r²SCAN+rVV10 predicts that the band of the bend of SiH bonded to three Si (8 modes per cell) at the reacting site after the step Si-H* + SiMe3(NMe2) → Si-SiMe3* + HNMe2 on fully H-covered Si(111) surface (one terminal H per first-layer Si) (1.2 nm² supercell) (remark: not checked against measurements; the product may have lower forms) has an infrared intensity (per cell, field normal to the surface) of 1.8 km/mol.
rev-vdW-DF2 predicts that the band of the rock of CH3 bonded to C (mixed with the rock of CH3 bonded to N; the highest in wavenumber of 3 such; 4 modes per cell) at the reacting site after the step O-H* + Hf(NEtMe)4 → O-Hf(NEtMe)3* + HNEtMe on α-cristobalite SiO2(101) with 4.9 single silanols per nm² (1.6 nm² cell) (remark: not checked against measurements; the product may have lower forms) has an infrared intensity (per cell, field normal to the surface) of 17 km/mol.
r²SCAN+rVV10 gives the band of the N-H stretch of weakly hydrogen-bonded NH bonded to two Si (3 modes per cell) at the reacting site before the step N-H* + HfI4 → N-HfI3* + HI on (0001) surface of β-Si3N4 bearing 6.0 NH2 and 6.0 NH per square nanometer (1.5 nm² supercell) (remark: not checked against measurements) an infrared intensity (per cell, field normal to the surface) of 33 km/mol.
DFT-PBEsol predicts that the band of the umbrella of CH3 bonded to In (one mode per cell) at the reacting site after the step InMe3 → InMe2* + Me* on clean Mo(110) (1.1 nm² supercell) (remark: not checked against measurements; the product may have lower forms) has an infrared intensity (per cell, field normal to the surface) of 0.1 km/mol.
DFT-PBEsol predicts that the band of the wag of SiH2 bonded to N and O (mixed with the scissor of SiH2 bonded to N and O; one mode per cell) at the reacting site before the step O-SiH2(NEt2)* + H2O → O-SiH2(OH)* + HNEt2 (earlier: SiH2(NEt2)2 binds at O-H and loses NEt2 as HNEt2) on a-InGaZnO4 with 6.9 surface OH sites per nm² (1.2 nm² supercell) (remark: not checked against measurements; one small patch, and a learned potential made the glass; rough, from few k-points) has an infrared intensity (per cell, summed over both in-plane directions) of 50 km/mol.